At the HSE06-D3(BJ)//r²SCAN+rVV10 level, the reaction Al* + F* + SiCl4(g) → AlCl* + SiFCl3(g) at the added Al atom (originally bonded to 5 F) on alpha-AlF3 (01-12) slab with one surplus AlF3 formula unit on the surface (surface unit cell of 1.92 nm²) (remark: not checked against measurements) shows a ligand uptake energy (negative = exothermic) of -0.21 eV.
At the RPBE//r²SCAN+rVV10 level, the reaction AlCl3(py)* + pyridine(g) → AlCl3(py)2* (py = pyridine) at a top Al atom (originally bonded to 3 O) on adsorbate-free amorphous Al2O3 (surface unit cell of 1.11 nm²) (remark: not checked against measurements; a state may be metastable; crowded by its periodic images; one patch of a glass that a learned potential made) shows a ligand uptake energy (negative = exothermic) of 0.47 eV.
According to ωB97M-V//r²SCAN+rVV10, the reaction Hf* + Cl* + H(Me2amd)(g) → Hf(Me2amd)* + HCl(g) (Me2amd = N,N'-dimethylacetamidinate) at a top Hf atom (originally bonded to 4 O and 3 Cl) on Cl-terminated (-111) surface of monoclinic HfO2 with 9.2 Cl atoms per nm² (surface unit cell of 1.31 nm²) (remark: not checked against measurements; includes the strain of a crowded layer; may include a rearrangement of the surface) has a ligand uptake energy (negative = exothermic) of -0.84 eV.